Simulation summary

CuAl5, (001) slab, approximately 13 Å thick, {111} in cubic notation; LDA; electronic density of states near the Fermi level (within about 0.2 eV) 0.384 states/eV per atom
tetragonal HfGeSi4N8 in I-4, No. 82; PBE; mean atomic volume 11.0 Å³/atom
tetragonal IrCuAl4 in I422, No. 97, (100) surface, film 6.1 angstroms in thickness; PBE; work function 4.33 eV
Al5As4Sb in R3m, (11-20) surface, 8.2 Å film; revPBE+D3(BJ); valence band maximum below the vacuum level 5.17 eV
trigonal TaSnS2Se2 in P3m1, No. 156, Cl(Se) defect (next to 3 Ta), doped with 25% chlorine; PBE+D3(BJ); unit cell dimension a 3.565 angstrom; c 11.91 angstrom; mean dopant–neighbour distance over the 3 closest atoms 2.621 angstrom; change in average atomic volume -0.168 %
zinc-blende ZnO, Al(Zn) defect, sublattice concentration 1/16; PBEsol; unit cell dimension a 4.548 angstrom; mean dopant–neighbour distance over the 4 closest atoms 1.800 angstrom; change in average atomic volume -0.144 %
monoclinic AuAlS3 in Cc, No. 9, (010) surface, film 5.6 angstroms in thickness; PBE; computed VBM–CBM gap 1.14 eV
pyrite-type platinum diarsenide; LAK; computed max. energy gap near E_F 0.520 eV; computed E_LUMO − E_HOMO 0.520 eV; vs expt.: band gap 0.55 eV
orthorhombic IrPtSi2 in Pmc2_1, No. 26, (010) surface, film 18.1 angstroms in thickness; PBEsol; mean nearest-neighbour (NN) spacing 2.393 angstrom; z_max − z_min of the slab's atomic positions 16.85 angstrom; closest atom–atom distance 2.342 angstrom
monoclinic zinc metasilicate (ZnSiO3) in C2/m, No. 12, V(Si) (q = 0) defect, 30 atoms per supercell; HSE03; computed max. energy gap near E_F 2.516 eV; computed E_LUMO − E_HOMO 0.000 eV; total magnetic moment per cell 4 μ_B; maximum local spin moment 0.652 μ_B
orthorhombic ordered TiGa0.5Al0.5 in Cmmm, No. 65, V(Al) (q = 0) defect, 32 atoms per supercell; PBE; average nearest-neighbor outward relaxation at the defect site -0.009 angstrom; displacement d_max of the most displaced host atom 0.052 angstrom
monoclinic Mg3SbAs in C2/m, No. 12; r2SCAN; mean atomic volume 23.7 Å³/atom
2H beta-gallium(II) selenide, ultrathin sheet, 2-layer; PET-OMAD-S+D3(BJ) (machine-learned potential); cleavage energy E_cl 0.49 J/m2
rock-salt strontium monoselenide, (110) surface, film 8.8 angstroms in thickness; PBE0@PBE; valence band maximum below the vacuum level 5.21 eV
trigonal ordered MoS1.25Se0.25Te0.5 in P3m1, No. 156, V(S) (q = 0) defect (site 4 of 5), 36 atoms per supercell; PBE+D3(BJ); average nearest-neighbor outward relaxation at the defect site 0.077 angstrom; displacement d_max of the most displaced host atom 0.153 angstrom
monoclinic W2MoSi4Ge2 in C2, No. 5; PET-OMat-S (machine-learned potential); formation energy -0.16 eV/atom